DFT (LDA) run on Sr2ZrSnO6 (I4/m) finished: computed band gap = 4.04 eV
PBE0@PBE run on mercury dichloride (HgCl2), two-dimensional crystal, with the lattice vectors of CdCl2 finished: computed band gap = 4.68 eV
PBE0 run on cubic perovskite strontium zirconium oxide finished: computed band gap = 5.67 eV
HSE03 run on BaFe2PbO6 (P4/mmm) finished: computed band gap = 0.00 eV